Simulation summary

| Crystal | Case | Method | Remark | Energy of the transition state relative to the gas-phase reactant [eV] |
|---|---|---|---|---|
| surface reaction CH3CH2OH_ads → CH2CH2OH_ads + H_ads on Mo(110) with 10.7 × 10¹⁴ cm⁻² of preadsorbed F | 1.12 nm² cell | rev-vdW-DF2 | this method missed its lab check on clean surfaces' barriers; the layer has a lower arrangement that the search missed; the layer rearranges into a higher form than its reference, and a lower one may exist; any barrier to entering the layer is left out | -0.33 |
| reaction Ru(EtCp)(dmpd)* → Ru(CH3C(CH)CHC(CH2)CH3)(EtCp)* + H* on Ru(0001) precovered with 0.6 (EtCp) per nm² | 1.59 nm² cell, dmpd: 2,4-dimethylpentadienyl | optB88-vdW//rev-vdW-DF2 | the same calculation in rev-vdW-DF2 missed its lab check on clean surfaces' barriers; any barrier to entering the layer is left out | -0.80 |